At the harmonic transition-state theory on optB88-vdW//rev-vdW-DF2 level, the reaction CHCHO* → HCO* + CH* on Rh(100) (remark: the same calculation in rev-vdW-DF2 missed its lab check on barriers) shows a log10 of the rate constant of the forward reaction in s⁻¹ at 200 °C of 1.2, a log10 of the rate constant of the forward reaction in s⁻¹ at 300 °C of 3.4, a log10 of the rate constant of the forward reaction in s⁻¹ at 400 °C of 4.9 and a log10(k$_{rev}$/s⁻¹) at 300 °C, per site at unit coverages of -2.6.
According to harmonic transition-state theory on r2SCAN+rVV10//rev-vdW-DF2, the reaction SiClCH3* → SiCH3* + Cl* on Si-terminated HfSi(210) (axes b < c < a) (remark: the same calculation in rev-vdW-DF2 missed its lab check on barriers; the saddle has no imaginary mode on a rigid slab) has a log10 of the rate constant of the forward reaction in s⁻¹ at 200 °C of 12.0, a log10 of the rate constant of the forward reaction in s⁻¹ at 300 °C of 12.1, a log10 of the rate constant of the forward reaction in s⁻¹ at 400 °C of 12.2 and a log10(k$_{rev}$/s⁻¹) at 300 °C, per site at unit coverages of 12.0.
According to harmonic transition-state theory on RPBE//rev-vdW-DF2, CH$_3$N(CH$_3$)CH$_2$CH$_2$NCH* → CH$_3$N(CH$_3$)CH$_2$CH$_2$N* + CH* on Al-terminated Ni$_2$Al$_3$(10$\bar{1}$1) has a log10 of the rate constant of the forward reaction in s⁻¹ at 200 °C of 0.7, a log10 of the rate constant of the forward reaction in s⁻¹ at 300 °C of 2.9, a log10 of the rate constant of the forward reaction in s⁻¹ at 400 °C of 4.5 and a log10(k$_{rev}$/s⁻¹) at 300 °C, per site at unit coverages of -10.5.
At the harmonic transition-state theory on optB88-vdW//rev-vdW-DF2 level, HCHO* → CH$_2$* + O* on Mo(110) precovered with 6.2 Br/nm² (1.12 nm² cell) (remark: the same calculation in rev-vdW-DF2 missed its lab check on clean surfaces' barriers) shows a log10 of the rate constant of the forward reaction in s⁻¹ at 200 °C of 10.8, a log10 of the rate constant of the forward reaction in s⁻¹ at 300 °C of 11.3, a log10 of the rate constant of the forward reaction in s⁻¹ at 400 °C of 11.7 and a log10(k$_{rev}$/s⁻¹) at 300 °C, per site at unit coverages of -5.7.